formula & symmetry & system & theory & remark & average phonon-defect scattering rate at 0.5 THz due to force-constant changes only [ns⁻¹] & average phonon-defect scattering rate at 1 THz due to force-constant changes only [ns⁻¹] & average phonon-defect scattering rate at 1.5 THz due to force-constant changes only [ns⁻¹] & average phonon-defect scattering rate at 2 THz due to force-constant changes only [ns⁻¹] & average phonon-defect scattering rate at 3 THz due to force-constant changes only [ns⁻¹] & average phonon-defect scattering rate at 4 THz due to force-constant changes only [ns⁻¹] \\
\hline
zinc-blende GaAs & F$\bar{4}$3m & Nb incorporated on the Ga sublattice (Nb$_{\mathrm{Ga}}$), charge +1, 1 unpaired electron, no free-carrier scattering, 1e20 defects/cm³ & r2SCAN + T-matrix and Boltzmann transport & this method missed its lab check on dopants that give free carriers; the defect's scattering is probably a little low; leaves out scattering by the defect's spin or reorientation; sensitive to a small gap between the defect's levels & 0.091 & 2.1 & 21 & 74 & 45 & 7.1 \\
bixbyite In$_{2}$O$_{3}$ & - & Ir incorporated on the In sublattice (Ir$_{\mathrm{In}}$), S6-symmetric In site, charge +1, 1 unpaired electron, no free-carrier scattering, 1e20 defects/cm³ & HSE06 (partly with r2SCAN force constants) + T-matrix and Boltzmann transport & the same calculation in r2SCAN missed its lab check on dopants that give free carriers; the defect's scattering is probably a little low; leaves out scattering by the defect's spin or reorientation & 0.0087 & 0.13 & 0.65 & 2.2 & 18 & 35 \\